DFT results

Calculations on neutral O at an interstitial site in Y3ScIr4 (P4/mmm) (32-atom cell, chemical potentials of the pure elements) with MACE-MPA-0 (machine-learned potential) yield a formation energy of -2.78 eV.

Calculations on a neutral Mn vacancy in KMnCl3 (I4/mcm) (30-atom cell, from the pure elements) with DFT (r2SCAN) (remark: doubtful: it includes the strain energy of another functional's geometry) yield a formation energy of 3.72 eV.

With hybrid DFT (HSE06), we obtain for a neutral Au-on-Mg antisite in MgAuF5 (P-1) (28-atom cell, from the pure elements) (remark: doubtful: it includes the strain energy of another functional's geometry) a formation energy of 9.14 eV.

Calculations on neutral O at an interstitial site in LiYS2 (I41/amd) (32-atom cell, chemical potentials of the pure elements) with MACE-MPA-0 (machine-learned potential) yield a formation energy of -1.32 eV.

With PET-OMat-S (machine-learned potential), we obtain for a neutral Pt antisite on the Mg site in Mg2Pt3Si (R-3m) (24-atom cell, chemical potentials of the pure elements) a formation energy of 1.14 eV.

Calculations on a neutral Sn antisite on the Sr site in SrSnSeTe (Pmm2) (32-atom cell, chemical potentials of the pure elements) with DFT (LDA) (remark: doubtful: it includes the strain energy of another functional's geometry) yield a formation energy of 3.60 eV.

With DFT (r2SCAN), we obtain for a neutral Zn antisite on the Mg site in MgTiZn6 (P4/mmm) (32-atom cell, chemical potentials of the pure elements) a formation energy of 0.36 eV.

With r²SCAN+D3(BJ), we obtain for a neutral Al vacancy defect in VAl2Cl8 (C2/c) (44-atom cell, chemical potentials of the pure elements) a formation energy of 4.57 eV.